DFT results

According to r2SCAN+D4, monoclinic Ba$_2$BiSbO$_6$ (C2/m) has a calculated lowest direct band-gap energy E$_{dir}$ of 3.349 eV. At the DFT (r2SCAN) level, Zr$_{\mathrm{Sr}}$ in rhombohedral SrCa$_2$Pt$_9$ (R-3m) (1 in 4) shows a substitution energy of 0.8 eV. According to hybrid DFT (HSE06), RuTlF6 (R-3m) (remark: doubtful: it includes the strain energy of another functional's geometry) has a formation energy of -2.0 eV per atom. At the DFT (PBEsol) level, tetragonal Mg$_4$FeRh$_5$ (P4/mmm) shows a net magnetic moment μ of 0.4 μ_B/atom. At the PET-OMAD-S (machine-learned potential) level, tetragonal La$_2$Pt$_2$Mg (P4/mbm) shows a Hill shear modulus of 15.87 GPa, a VRH-averaged elastic modulus E of 44.38 GPa, an elastic stiffness coefficient c$_{11}$ of 77.55 GPa, an elastic stiffness coefficient c$_{12}$ of 67.72 GPa, an elastic stiffness coefficient c$_{13}$ of 66.27 GPa and an elastic stiffness coefficient c$_{33}$ of 111.8 GPa. According to DFT (r2SCAN), O$_{\mathrm{P}}$ (site 1 of 3) in rhombohedral AlB$_4$P$_3$As$_2$ (R3m) (1 in 12) has a substitution energy of -0.2 eV. At the N12 level, Vac$_{\mathrm{Mg}}^{0}$ in rhombohedral MgIn$_2$VO$_6$ (R3) (40-atom cell, from the pure elements) (remark: doubtful: it includes the strain energy of another functional's geometry) shows a formation energy E$_f$ of 4.2 eV. At the mBEEF level, K$_{\mathrm{Ca}}$ (site 1 of 2) in monoclinic Ca$_3$V$_2$O$_8$ (C2/m) (16.7% K) shows a net μ$_{spin}$ per cell of 1 μB and a maximum local spin moment of 0.181 μB. According to PBEsol+DMFT, hexagonal BaMn$_2$Al$_9$ (P6/mmm) has a maximum dynamically screened moment of a d shell in the paramagnetic state of 1.063 μB and a largest instantaneous d-shell magnetic moment of 2.074 μB. According to DFT (r2SCAN), the (11-20) surface of HfV3In2C2 (P3m1) (7.6 Å film) has a density of electronic states g(E) within roughly 0.2 eV on either side of the Fermi level of 0.598 states/eV per atom. At the hybrid DFT (HSE06) level, Si$_{\mathrm{Ga}}$ in hexagonal CaAg$_3$Ga$_2$ (P6/mmm) (1 in 12) shows a substitution energy of 0.7 eV. According to DFT (r2SCAN), a (100) film of CaZnGa3 (about 8 Å thick, with Sr for the outermost Ca) (remark: doubtful) has a density of electronic states g(E) within roughly 0.2 eV on either side of the Fermi level of 0.428 states/eV per atom. At the hybrid DFT (HSE06) level, CsRbS₄Sb₂ (C2, no. 5) shows a lattice parameter a of 9.206 Å, a cell length b of 10.45 Å, a lattice parameter c of 6.895 Å, a D$_{calc}$ of 3.409 g/cm3, a nearest-neighbor distance averaged over all atoms of 2.688 Å and a conventional-cell β of 119.9 deg. According to HSEsol, rhombohedral Sb (R-3m) has a calculated band gap of 0.0 eV. Experiment gives Sb (amorphous) a band gap of 0.1 eV. At the DFT (r2SCAN) level, Ge$_{\mathrm{i}}^{0}$ in cubic Ca$_6$GeO$_8$ (Fm-3m) (30-atom cell) shows a net μ$_{spin}$ per cell of 0.000 μB and a maximum local spin moment of 0.000 μB. At the DFT (PBEsol) level, the orthorhombic ZrTi$_2$WN$_2$ (010) surface (Amm2) (13.8 Å film) shows a density of electronic states g(E) within roughly 0.2 eV on either side of the Fermi level of 0.739 states/eV per atom.